monoclinic As4Se4IBr3 [Cm] by r2SCAN+D3(BJ) (remark: doubtful) -> CBM effective mass 0.27 m_0
orthorhombic YHfAg4 [Cmmm] by PBEsol -> V/N 19 A^3/atom
monoclinic Si10GeC [Cm] by N12 -> V/N 18 A^3/atom
orthorhombic Ga4NP2As [Pmm2], with the lattice vectors of Al4NP2As by HSE06 -> calculated E_gap 1.1 eV
tetragonal AgLa2Zn3Al4 [P-4m2] by r2SCAN -> ρ_calc 5.653 g/cm^3, avg. NN distance r_NN 2.711 Å, cell parameter a 4.335 Å, lattice constant c 10.78 Å, mean bond length between the Ag site and its 4 nearest neighbours 2.586 Å
tetragonal Ti2Al [I4/mmm] by r2SCAN -> in-plane ρ_0 × λ (⊥ c) 11.28 10⁻¹⁶ Ω m², c-axis resistivity–mean free path product 75.65 10⁻¹⁶ Ω m²
trigonal Ge3Si [P3m1], (0001) biaxial strain, ε = -2% by AM05 -> total energy per atom referenced to zero strain 10.49 meV/atom, average in-plane stress (tensile positive) -3.932 GPa
Hg2Zn2Se3Te [R3m] by r2SCAN -> lowest q = 0 optical phonon frequency ν_opt (minus sign if imaginary) 18.08 cm⁻¹